First-principles data

| Crystal | Symmetry | Case | Method | Remark | Result |
|---|---|---|---|---|---|
| Sr2SbI | R-3m | - | RS-DDH | - | calculated smallest valence-to-conduction band gap at the same k-point 2.375 eV |
| InGa2AlAs4 | Pm | - | DFT (LDA) | doubtful: the gap is so narrow that the bands may be crossed or inverted | calculated smallest valence-to-conduction band gap at the same k-point 0.045 eV |
| cubic YbPo | #225 | - | DFT-r2SCAN | 4f levels left out | calculated smallest valence-to-conduction band gap at the same k-point 2.297 eV |
| trigonal ZrPd₂O₆ | #162 | - | mBEEF | - | calculated smallest valence-to-conduction band gap at the same k-point 1.718 eV |
| orthorhombic Cs₃NbO₂S₂ | #44 | - | vdW-DF3-opt1 | - | calculated smallest valence-to-conduction band gap at the same k-point 2.869 eV |
| triclinic C₂H₆N₁₀O₂ | #2 | external pressure of 2 GPa | DD-RSH-CAM | - | calculated smallest valence-to-conduction band gap at the same k-point 6.183 eV |
| MgCdZn2S4 | I-42m | +0.75% biaxial strain in the (001) plane | DFT-HSE06 | - | calculated smallest valence-to-conduction band gap at the same k-point 3.167 eV; harmonic average of the effective mass of holes over crystal directions 0.477 m_e; strain energy per atom 0.470 meV per atom; average in-plane stress (tensile positive) 0.520 GPa |
| rhombohedral Ge₆SnSe₈ | #148 | - | BEEF-vdW | - | calculated smallest valence-to-conduction band gap at the same k-point 0.533 eV |